Computed values

r2SCAN predicts that Nb4AuC2As (space group P-6m2, No. 187) has an abs. cross section per particle volume (small sphere in water, 400–700 nm) of 13 μm²/μm³ and an abs. cross section per particle volume (small sphere in water, 700–1350 nm) of 3.9 μm²/μm³.
r2SCAN predicts that La2IrPt3Si4 (space group P-4m2, No. 115) has a free-carrier plasma frequency of 3.91 eV, a vF,rms of 4.27 ×10⁵ m/s, a product of electrical resistivity ρ and carrier mean free path λ of 14.9 ×10⁻¹⁶ Ω m², an ωp,min of 2.29 eV, a maximum Drude plasma frequency of 4.50 eV and a ρλ along the most favorable axis of 11.4 ×10⁻¹⁶ Ω m².